Calculated properties

compound, space group, system, functional, remark, result
ScS (scandium monosulfide), P-6m2, at the lattice parameters of ScSe, optB88-vdW, -, DOS near E_F (about ±0.2 eV) 1.554 states/eV per atom; mean Fermi velocity ⟨v_F⟩ 1.903 10⁵ m/s
eta-AuSn4, Ccce, -1.5% [100] uniaxial strain, DFT (LDA), -, DOS near E_F (about ±0.2 eV) 0.434 states/eV per atom
SrMgAgAl2, Imm2, -, hybrid DFT (HSE06), -, DOS near E_F (about ±0.2 eV) 0.408 states/eV per atom
SbTeZn2, P-6m2, -, hybrid DFT (HSE06), -, DOS near E_F (about ±0.2 eV) 0.279 states/eV per atom
Nb-Pd-Ag compound Nb4PdAg, Cmmm, at the lattice parameters of Zr4PdAg, DFT (r2SCAN), -, DOS near E_F (about ±0.2 eV) 1.809 states/eV per atom
Y2ZnIn, Fm-3m, +1.5% biaxial strain in the (110) plane, DFT-PBEsol, -, DOS near E_F (about ±0.2 eV) 0.746 states/eV per atom; mean Fermi velocity ⟨v_F⟩ 3.114 10⁵ m/s; E_strain 4.416 meV/atom; average of the two in-plane principal stresses (tension taken as positive) 1.945 GPa
lanthanum nickel phosphide LaNi2P2, I4/mmm, "biaxially strained by +2% in the (001) plane, cell otherwise fixed", r²SCAN+SOC, -, DOS near E_F (about ±0.2 eV) 0.417 states/eV per atom; E_strain 11.92 meV/atom; average of the two in-plane principal stresses (tension taken as positive) 5.830 GPa
titanium tin selenide TiSn2Se6, C2/m, biaxially strained by -3% in the (001) plane, DFT (LDA), -, DOS near E_F (about ±0.2 eV) 0.308 states/eV per atom; E_strain 12.83 meV/atom; average of the two in-plane principal stresses (tension taken as positive) -3.035 GPa
W2Ru3Al, P4/mmm, -, MS2, -, DOS near E_F (about ±0.2 eV) 0.777 states/eV per atom
tantalum antimonide Ta3Sb, Pm-3m, -, BEEF-vdW, doubtful, DOS near E_F (about ±0.2 eV) 0.292 states/eV per atom; mean Fermi velocity ⟨v_F⟩ 3.397 10⁵ m/s
AsPd2SiSr, I4mm, at the lattice parameters of SrPd2SiP, rev-vdW-DF2, -, DOS near E_F (about ±0.2 eV) 0.447 states/eV per atom
zirconium tungsten sulfide ZrWS4, P-6m2, -, HSE06+D3(BJ), -, DOS near E_F (about ±0.2 eV) 0.227 states/eV per atom; G_H 38.90 GPa; polycrystalline Young's modulus (Hill) 96.86 GPa; Poisson's ratio (Hill) 0.245
Ta-Nb compound TaNb5, Cmmm, at the lattice parameters of TaMo5, DFT (LDA), -, DOS near E_F (about ±0.2 eV) 1.287 states/eV per atom
BaSrPd2Zn2, P-3m1, -, WC, doubtful, DOS near E_F (about ±0.2 eV) 0.457 states/eV per atom
Hf-Pd-Zn compound HfPdZn4, P4/mmm, -, DFT-PBEsol, -, "DOS near E_F (about ±0.2 eV) 0.450 states/eV per atom; directionally averaged bare plasma frequency 5.481 eV; intraband plasma energy for polarisation parallel to the basal plane 6.089 eV; bare c-axis plasma frequency ω_p,c 3.998 eV; product of resistivity and electron mean free path, averaged over directions 10.51 10⁻¹⁶ Ω m²; basal-plane ρλ 8.490 10⁻¹⁶ Ω m²"
Ti-Co-Cu compound TiCo4Cu3, I4/mmm, at the lattice parameters of TiCo4Al3, DFT-PBEsol, -, DOS near E_F (about ±0.2 eV) 1.067 states/eV per atom; near-E_F spin polarization -73.58 %; largest on-site spin moment 0.914 μB